Computed values

PbSnBa₂O₆ (#123), under 8 GPa pressure | BLYP | average DOS within approximately ±0.2 eV of the Fermi level 0.097 states/eV per atom
Hf2TiCrN4 (P2/m), +3% biaxial strain in the (100) plane, other dimensions held | DFT (PBE) | average DOS within approximately ±0.2 eV of the Fermi level 0.524 states/eV per atom | degree of spin polarisation around EF 6.28 % | highest spin moment of any atom 1.920 μ_B | mean in-plane normal stress in the tension-positive convention 15.78 GPa
Cu₂SeBr₂ (#47) | DFT-LDA | average DOS within approximately ±0.2 eV of the Fermi level 0.745 states/eV per atom
Al₅Ru₃Co₂ (#65) | DFT (PBEsol) | average DOS within approximately ±0.2 eV of the Fermi level 0.653 states/eV per atom
rock-salt ZrN (Fm-3m) | DFT (PBEsol) | average DOS within approximately ±0.2 eV of the Fermi level 0.326 states/eV per atom | average Fermi velocity 10.37 10⁵ m/s
GaBAsSb (Pmm2) | r2SCAN+D4 (remark: doubtful) | average DOS within approximately ±0.2 eV of the Fermi level 0.035 states/eV per atom
TaNbN₂ (#164) | DFT (PBE) | average DOS within approximately ±0.2 eV of the Fermi level 0.262 states/eV per atom | average Fermi velocity 4.641 10⁵ m/s
FePdAs (P-62m) | DFT (PBE) (remark: not the ground state) | average DOS within approximately ±0.2 eV of the Fermi level 1.130 states/eV per atom | degree of spin polarisation around EF -60.43 % | highest spin moment of any atom 2.657 μ_B
ZrCu (#8), ε_biax = +1% in the (100) plane | DFT (PBE) | average DOS within approximately ±0.2 eV of the Fermi level 1.055 states/eV per atom
Nb4AlCN4 (R3m), at 7.5 GPa | rev-vdW-DF2 | average DOS within approximately ±0.2 eV of the Fermi level 0.267 states/eV per atom
Mn₂ScSb₂ (#164), ε_biax = +1.2% in the (0001) plane | DFT (PBEsol) | average DOS within approximately ±0.2 eV of the Fermi level 0.776 states/eV per atom | highest spin moment of any atom 3.285 μ_B | strain-induced change in total energy 1.829 meV/atom | mean in-plane normal stress in the tension-positive convention 1.326 GPa
GaIr₄Ta₂Sr₂ (#12), in the Sr₂Zr₂Ir₄Ga lattice | DFT (PBE) | average DOS within approximately ±0.2 eV of the Fermi level 0.529 states/eV per atom
InAl₃ (#139), ε_biax = +1% in the (001) plane | DFT-LDA | average DOS within approximately ±0.2 eV of the Fermi level 0.426 states/eV per atom | average Fermi velocity 13.80 10⁵ m/s
Si₂CGe (#31) | PBEsol+D3 | average DOS within approximately ±0.2 eV of the Fermi level 0.132 states/eV per atom
PbInLi₂ (#225), (001) plane strained biaxially by +3%, remaining dimensions unchanged | DFT (r2SCAN) (remark: doubtful: the k-mesh, or the interpolation on it, may be too coarse) | average DOS within approximately ±0.2 eV of the Fermi level 0.337 states/eV per atom | average Fermi velocity 11.48 10⁵ m/s
MoNbCN (#156), ε_biax = -1.2% in the (0001) plane | WC | average DOS within approximately ±0.2 eV of the Fermi level 0.277 states/eV per atom